First-principles data

formula; system; method; remark; adsorption free energy in the harmonic approximation at 200 °C and 10 Pa [eV]; adsorption free energy in the harmonic approximation at 300 °C and 10 Pa [eV]; adsorption free energy in the harmonic approximation at 400 °C and 10 Pa [eV]
MoOF3 on the (111) surface of molybdenum; -; rev-vdW-DF2; "this method missed its lab check on binding energies; some starts fell apart, so it may be short-lived"; -4.12; -3.81; -3.50
AlH2(Me-amd) on Ru(0001); Me-amd: N,N'-dimethylacetamidinate; optB88-vdW//rev-vdW-DF2; "the same calculation in rev-vdW-DF2 missed its lab check on binding energies; some starts fell apart, so it may be short-lived"; -2.16; -1.90; -1.63
TiCpCl3 adsorbed on Si-terminated C54-TiSi2(111); -; r2SCAN+rVV10//rev-vdW-DF2; the same calculation in rev-vdW-DF2 missed its lab check on binding energies; 0.71; 0.97; 1.23
SiCl2I2 adsorbed on Si-terminated tetragonal MoSi2(112); -; optB88-vdW//rev-vdW-DF2; "the same calculation in rev-vdW-DF2 missed its lab check on binding energies; an adsorbate has partly split"; 0.17; 0.42; 0.66
Rh(CH2CHCH2)3 on the (111) surface of rhodium; -; r2SCAN+rVV10//rev-vdW-DF2; "the same calculation in rev-vdW-DF2 missed its lab check on binding energies; the slab's lower magnetic state isn't used"; -0.31; -0.04; 0.23